First-principles data

Ge₂₄NaSn₆TcTe₃₂ in No. 8; r²SCAN+rVV10; mass per unit volume: 6.13 g/cm3; energy above the convex hull of competing phases: 62 meV/atom; cohesive energy: 3.31 eV per atom; electronic density of states at the Fermi level N(E_F): 0.00 per eV per atom
KTcO3 in Pm-3m; r²SCAN+rVV10; mass per unit volume: 5.28 g/cm3; energy above the convex hull of competing phases: -34 meV/atom; cohesive energy: 5.08 eV per atom; electronic density of states at the Fermi level N(E_F): 0.28 per eV per atom
AgMo2(PO4)3 in C2; r²SCAN+U; mass per unit volume: 3.97 g/cm3; energy above the convex hull of competing phases: 1 meV/atom
AlGaIn₂N₄ in No. 160; r²SCAN+rVV10; mass per unit volume: 6.06 g/cm3; energy above the convex hull of competing phases: 118 meV/atom; cohesive energy: 4.46 eV per atom
AlAs₂InMgTe in No. 9; r²SCAN+rVV10; mass per unit volume: 4.44 g/cm3; cohesive energy: 3.40 eV per atom
Hf₂₉N₁₈O₃₂Ti in No. 8; DFT (r2SCAN); mass per unit volume: 8.97 g/cm3; energy above the convex hull of competing phases: 34 meV/atom; cohesive energy: 7.60 eV per atom
HHgPt₄Sn₇ in No. 160, spin-unpolarized; DFT (r2SCAN); mass per unit volume: 10.83 g/cm3; cohesive energy: 4.04 eV per atom; electronic density of states at the Fermi level N(E_F): 0.297 per eV per atom
Mg2SnSiP4 in Pc; r²SCAN+rVV10; mass per unit volume: 2.91 g/cm3; energy above the convex hull of competing phases: 4 meV/atom; cohesive energy: 3.72 eV per atom
Ca2AcPI4 in P3m1; DFT (r2SCAN); mass per unit volume: 4.40 g/cm3; energy above the convex hull of competing phases: 36 meV/atom; cohesive energy: 3.81 eV per atom
CsMgSb in No. 129; DFT (r2SCAN); mass per unit volume: 4.21 g/cm3; energy above the convex hull of competing phases: -106 meV/atom; cohesive energy: 2.39 eV per atom
C₁₀CuN₂₅Ti₄₀ in No. 12, spin-unpolarized; DFT (r2SCAN); mass per unit volume: 5.22 g/cm3; cohesive energy: 6.67 eV per atom; electronic density of states at the Fermi level N(E_F): 0.405 per eV per atom
AsPdSb in No. 198; DFT (r2SCAN); mass per unit volume: 8.13 g/cm3; energy above the convex hull of competing phases: 11 meV/atom; cohesive energy: 3.50 eV per atom; electronic density of states at the Fermi level N(E_F): 0.25 per eV per atom
Nb₂O₈W in No. 59; DFT (r2SCAN); mass per unit volume: 5.37 g/cm3; energy above the convex hull of competing phases: 10 meV/atom; cohesive energy: 6.63 eV per atom
Heusler Co₂SiTi; DFT (r2SCAN); mass per unit volume: 6.90 g/cm3; energy above the convex hull of competing phases: -98 meV/atom; cohesive energy: 5.39 eV per atom; electronic density of states at the Fermi level N(E_F): 0.20 per eV per atom
MnGaN2 in I-42d; DFT (r2SCAN); mass per unit volume: 5.53 g/cm3; energy above the convex hull of competing phases: 192 meV/atom; cohesive energy: 4.34 eV per atom; electronic density of states at the Fermi level N(E_F): 0.14 per eV per atom
AuNa₃O₂ in No. 72; DFT (r2SCAN); mass per unit volume: 5.70 g/cm3; energy above the convex hull of competing phases: -43 meV/atom; cohesive energy: 3.26 eV per atom